Calculated properties

Sc16O15 (space group R-3m, rhombohedral), (10-14) slab by DFT (r2SCAN) → molecular H2 adsorption energy (DFT, r2SCAN) -0.13 eV
NaZnAs (space group P4/nmm), (100) surface by DFT (r2SCAN) → molecular H2 adsorption energy (DFT, r2SCAN) -0.07 eV
EuH (space group Fm-3m, cubic), (111) slab by DFT (r2SCAN) → molecular H2 adsorption energy (DFT, r2SCAN) -0.21 eV
Y2PS (space group R-3m, rhombohedral), (10-14) slab by DFT (r2SCAN) → molecular H2 adsorption energy (DFT, r2SCAN) -0.17 eV
TiV2N (space group P4/nmm, tetragonal), (001) slab by DFT (r2SCAN) → molecular H2 adsorption energy (DFT, r2SCAN) -0.15 eV
Y2Zr2N3 (space group R-3m, rhombohedral), (01-18) slab by DFT (r2SCAN) → molecular H2 adsorption energy (DFT, r2SCAN) -0.11 eV
YNiGe2 (space group Cmcm, orthorhombic), (131) slab by DFT (r2SCAN) → molecular H2 adsorption energy (DFT, r2SCAN) -0.40 eV
HfGeO4 (space group I4_1/a, tetragonal), (001) slab by DFT (r2SCAN) → molecular H2 adsorption energy (DFT, r2SCAN) -0.08 eV
CaZnSi (space group P-6m2, hexagonal), (10-11) slab by DFT (r2SCAN) → molecular H2 adsorption energy (DFT, r2SCAN) -0.09 eV
Cu2Mn3O8 (space group C2/m, monoclinic), (100) slab by DFT (r2SCAN) → molecular H2 adsorption energy (DFT, r2SCAN) -0.09 eV
Co3Ni7 (space group C2/m), (11-2) surface by DFT (r2SCAN) → molecular H2 adsorption energy (DFT, r2SCAN) -0.30 eV
Y4SeS2 (space group R-3m), (10-17) surface by DFT (r2SCAN) → molecular H2 adsorption energy (DFT, r2SCAN) -0.21 eV